Calculated properties

compound, symmetry, method, remark, top optical phonon [cm-1]
Ni2PdPt, "Pmmm, No. 47", EAM (force field), without LO-TO splitting, 255